First-principles data

r2SCAN on r2SCAN+rVV10 geometries run on NH/TiN(111) (1 ML, bulk-continuation N sites), surface Ti atom (bonded to 3 N, and to 2 O of the adsorbate; 0.8 Å above the adsorbate-free surface's top heavy atom) beside intact adsorbed O2, adsorbed at a surface density of 1.08 × 10¹⁴ per cm² (remark: an idealized termination; a bond of the surface opens) finished: Bader atomic charge q(Ti) in the electronic ground state = 2.10 e, Bader atomic charge q(Ti) in the core-hole final state, hole charge counted = 1.81 e